r²SCAN gives V10Ge7 (P-31m) an energy of formation of -0.4 eV/atom.
N12 predicts that Hf4C3 (R-3m) (remark: doubtful: it includes the strain energy of another functional's geometry) has an energy of formation of -0.9 eV/atom.
r²SCAN predicts that Ba2MgAu6Al (R-3m) has an energy of formation of -0.6 eV/atom.
LDA gives TaCo4Al5 (P4/mmm) (remark: doubtful: it includes the strain energy of another functional's geometry) an energy of formation of -0.6 eV/atom.
HSE06 gives Hf2Zr2VN5 (C2/m) (remark: doubtful: it includes the strain energy of another functional's geometry) an energy of formation of -1.7 eV/atom.
r²SCAN gives PtZn3 (I4/mmm) an energy of formation of -0.4 eV/atom.
MACE-MPA-0 (machine-learned potential) predicts that Ac4O4BrCl3 (I4mm) has an energy of formation of -3.3 eV/atom.
r2SCAN+D3(BJ) gives In4Sn4Bi3Sb (P-43m) (remark: doubtful: it includes the strain energy of another functional's geometry) an energy of formation of 0.2 eV/atom.